Computed values

crystal  symmetry  method  result
C14H28CoNa2O20  P-1  r²SCAN+U+rVV10  hole effective mass mh* at 8° to the [01−1] axis 3.8 m₀; mh* (3° from a) 7.9 m₀
ordered Sn2Se0.5S2.5  C2/m, no. 12  r²SCAN+rVV10  modulus of elasticity in shear 15.3 GPa; Young's modulus 38.9 GPa; ν 0.27; density 4.61 g/cm3; bulk modulus B 15.2 GPa; A^U 7.9
Hf3TiCu2  P4mm  r2SCAN meta-GGA  n(Hf 5d) per atom summed over filled states 3.2; mean energy of the filled hafnium 5d states measured from the Fermi level -1.87 eV; n(Ti 3d) per atom summed over filled states 2.9; mean energy of the filled titanium 3d states measured from the Fermi level -1.47 eV; n(Cu 3d) per atom summed over filled states 9.6; mean energy of the filled copper 3d states measured from the Fermi level -3.55 eV
NdNi9Si2  I41/amd  r2SCAN meta-GGA  K0 186 GPa
C17H19IN2O  P-1, no. 2  r²SCAN+rVV10  ⟨q_Bader⟩(C) 0.16 e; ⟨q_Bader⟩(H) 0.05 e; ⟨q_Bader⟩(O) -1.21 e; ⟨q_Bader⟩(N) -1.24 e; ⟨q_Bader⟩(I) 0.11 e
In6TeO12  R-3  r2SCAN meta-GGA  average Bader volume of In 11.8 Å3; average Bader volume of Te 8.6 Å3; average Bader volume of O 12.9 Å3
C13H11NNiO6  P-1, no. 2  r²SCAN+rVV10 shifted to the HSE06 gap  photon energy hν at the 1 per micron onset of direct absorption 4.14 eV; calculated onset energy in excess of the band gap Eg 0.02 eV; photon energy hν at the 10 per micron onset of direct absorption 4.98 eV; absorption coefficient at 589 nm from direct transitions 0.00 per μm; maximum theoretical PV efficiency for a 0.5-micrometer-thick absorber (direct absorption only) 0.0 %
Ca2PdAg  P4/mmm  r2SCAN meta-GGA  Ca-3d N(EF) per eV per Ca atom 0.41; Pd-4d N(EF) per eV per Pd atom 0.070; Ag-4d N(EF) per eV per Ag atom 0.022
LaMg2Ge  P4/mmm  r2SCAN meta-GGA  modulus of the magnesium nuclear quadrupole coupling e²Qq/h 5.06 MHz; frequency of the uppermost Mg NQR line 1.50 MHz; EFG Vzz (Ge) 15.3 ×10²¹ V/m²; ηQ(Ge) 0.00; modulus of the germanium nuclear quadrupole coupling e²Qq/h 72.3 MHz; frequency of the uppermost Ge NQR line 12.1 MHz
BeCdS2  P-4m2, no. 115  r²SCAN + spin-orbit coupling  band gap Eg including spin-orbit coupling (r2SCAN) 2.66 eV
Ba2NiC2  P-3m1  r2SCAN meta-GGA  mean imaginary dielectric constant ε₂ due to interband transitions at wavelengths of 800 to 2500 nm 6.0
PdSr3Zn2  Pnma, no. 62  r2SCAN meta-GGA  Pd–Zn nearest-neighbor distance 2.61 angstrom; Sr–Pd nearest-neighbor distance 3.17 angstrom
Bi6MnTe10  R-3m  r²SCAN+rVV10  effective density of states in the valence band at 300 K 5.1e+18 per cm³; energy separation to the next valence band of the same spin 0.00 eV; energy spacing ΔE between the α- and β-spin valence-band tops 0.02 eV
AuNi4Y  F-43m, no. 216  r2SCAN meta-GGA  volume dependence of the magnetic moment, ∂ln m/∂ln V 1.68; bulk modulus B 159 GPa
C18H16Cl2N2O2  P-1  r²SCAN+rVV10  H–N nearest-neighbor distance 1.01 angstrom; C–H nearest-neighbor distance 1.08 angstrom; C–O nearest-neighbor distance 1.24 angstrom; nearest-neighbour C–C distance 1.39 angstrom; C–Cl nearest-neighbor distance 1.74 angstrom
AlFe2Hf2  Cmmm, no. 65  r2SCAN meta-GGA  total magnetic moment per atom 0.65 Bohr magnetons per atom
C11H14BrNO3S  P-1  r²SCAN+rVV10  single-crystal elastic constant C45 0.8 GPa; single-crystal elastic constant C46 2.4 GPa; single-crystal elastic constant C56 1.0 GPa
LuO4Pu2  Fd-3m, no. 227  r2SCAN meta-GGA  total magnetic moment per atom 1.57 Bohr magnetons per atom
AcAu2NaP2  P-3m1, no. 164  r2SCAN meta-GGA  formation energy per atom -0.85 eV/atom
AgF11Te2  Ima2, no. 46  r2SCAN meta-GGA  n(Ag 4d) per atom summed over filled states 9.9; Ag 4d-band center vs. VBM (occupied states) -1.07 eV; n(Te 5s) per atom summed over filled states 1.1; Te 5s-band center vs. VBM (occupied states) -10.01 eV; n(Te 5p) per atom summed over filled states 1.2; Te 5p-band center vs. VBM (occupied states) -6.92 eV
AlThSbO6  P312  r²SCAN shifted to the HSE06 gap  photon energy hν at the 1 per micron onset of direct absorption 6.03 eV; calculated onset energy in excess of the band gap Eg 0.38 eV; photon energy hν at the 10 per micron onset of direct absorption 6.56 eV; absorption coefficient at 589 nm from direct transitions 0.00 per μm; maximum theoretical PV efficiency for a 0.5-micrometer-thick absorber (direct absorption only) 0.0 %
CaSn  Cmcm  r2SCAN meta-GGA  ⟨q_Bader⟩(Ca) 1.36 e; ⟨q_Bader⟩(Sn) -1.36 e
AuCl4K2  P4/mmm, no. 123  r²SCAN+rVV10  calculated band gap 0.78 eV
MnPdPt2  I4/mmm  r2SCAN meta-GGA  Mn-3d N(EF) per eV per Mn atom 0.36; Pd-4d N(EF) per eV per Pd atom 1.28; Pt-5d N(EF) per eV per Pt atom 1.08